Compound, Space group, System, Theory, Result
PtCu, No. 129, in the unit cell of PtAu, hybrid DFT (HSE06), average DOS within approximately ±0.2 eV of the Fermi level 0.393 states/eV per atom; Fermi-surface average of vF 8.520 10⁵ m/s
InGa2AsSb2, No. 156, -, r2SCAN+SOC, average DOS within approximately ±0.2 eV of the Fermi level 0.040 states/eV per atom
AlZr, P4/nmm, on the lattice of MgZr, SCAN+rVV10, average DOS within approximately ±0.2 eV of the Fermi level 0.792 states/eV per atom; Fermi-surface average of vF 3.143 10⁵ m/s
Zr4N2AsSb, No. 187, -, DFT-PBEsol, average DOS within approximately ±0.2 eV of the Fermi level 0.411 states/eV per atom; shear modulus (VRH average) 76.29 GPa; aggregate Young's modulus Y (VRH) 199.2 GPa; C11 227.5 GPa; C12 133.2 GPa; C13 134.9 GPa